| Compound | Space group | Method | Result |
|---|---|---|---|
| La$_{3}$Au$_{4}$In$_{2}$ | C2/m | r2SCAN | d$_{NN}$(Au–In) 2.77 Å; d$_{NN}$(La–Au) 3.13 Å |
| CaSnSb | P4/nmm | r2SCAN+rVV10 | d$_{NN}$(Sn–Sb) 2.76 Å; d$_{NN}$(Ca–Sb) 3.14 Å |
| C9H8N2O2S | P21 | r2SCAN+rVV10 | d$_{NN}$(H–N) 1.01 Å; d$_{NN}$(C–H) 1.08 Å; d$_{NN}$(C–N) 1.28 Å; d$_{NN}$(C–O) 1.36 Å; d$_{NN}$(C–S) 1.65 Å |
| MgAgIn$_{2}$ | I4/mmm | r2SCAN | d$_{NN}$(Ag–In) 2.93 Å; d$_{NN}$(Mg–Ag) 2.95 Å; first-neighbor distance r(In–In) 3.13 Å |
| Na$_{3}$Tl$_{3}$MnI$_{8}$ | R-3m | r2SCAN+U+rVV10 | d$_{NN}$(Mn–I) 2.97 Å; d$_{NN}$(Na–I) 3.18 Å; d$_{NN}$(Tl–I) 3.46 Å |
| ZrTi2Ru | P4/mmm | r2SCAN | d$_{NN}$(Ti–Ru) 2.65 Å; d$_{NN}$(Zr–Ti) 3.01 Å |
| TiNi$_{5}$Zn$_{2}$ | I4/mmm | r2SCAN | d$_{NN}$(Ni–Zn) 2.49 Å; first-neighbor distance r(Ni–Ni) 2.52 Å; d$_{NN}$(Ti–Ni) 2.52 Å |
| VCr$_{2}$Ru | F-43m | r2SCAN | first-neighbor distance r(Cr–Cr) 2.58 Å; d$_{NN}$(V–Cr) 2.58 Å; d$_{NN}$(V–Ru) 2.58 Å |
| La$_{4}$Ir$_{2}$Cu | C2/m | r2SCAN | d$_{NN}$(Ir–Cu) 2.59 Å; d$_{NN}$(La–Ir) 2.88 Å |
| ordered CaGa$_{0.5}$Al$_{1.5}$ | R-3m | r2SCAN | first-neighbor distance r(Al–Al) 2.79 Å; d$_{NN}$(Ga–Al) 2.82 Å; d$_{NN}$(Ca–Ga) 3.28 Å |
| Ni$_{2}$GaP | P2$_{1}$/c | r2SCAN | d$_{NN}$(Ni–P) 2.21 Å; d$_{NN}$(Ni–Ga) 2.37 Å |
| Ca$_{2}$Au$_{5}$Zn$_{4}$ | Immm | r2SCAN | d$_{NN}$(Au–Zn) 2.56 Å; d$_{NN}$(Ca–Zn) 3.19 Å |
| NbON (niobium oxynitride) | P2$_{1}$/m | r2SCAN | d$_{NN}$(Nb–N) 1.99 Å; d$_{NN}$(Nb–O) 2.02 Å |
| Zr$_{6}$CuSe$_{2}$ | P-62m | r2SCAN | d$_{NN}$(Zr–Cu) 2.62 Å; d$_{NN}$(Zr–Se) 2.84 Å |
| RbCeBr$_{3}$ | Pnma | r2SCAN+U | d$_{NN}$(Ce–Br) 2.97 Å; d$_{NN}$(Rb–Br) 3.53 Å |
| ordered Hf$_{0.5}$Zr$_{0.5}$Fe | P4/mmm | r2SCAN | d$_{NN}$(Hf–Fe) 2.74 Å; d$_{NN}$(Zr–Fe) 2.74 Å |